Computed values

* a-InGaZnO4 at a low density of 4.75 g/cm³, Ga atom (bonded to 4 O; 3.92 Å from the defect) at an O vacancy holding one H (charge -1; as H on metal; the missing O was bonded to 1 Ga and 3 Zn; nearest metals Ga at 1.7 Å, Zn at 1.8 Å, Zn at 2.1 Å, Ga at 3.7 Å and In at 3.7 Å): LAK on r2SCAN geometries (remark: such values missed their lab check; a learned potential made the glass; it may ionize in a larger cell; metals trap two of the electrons, and in HSE06 such forms are almost never as stable as charge +1) C_Q(⁷¹Ga) 14.1 MHz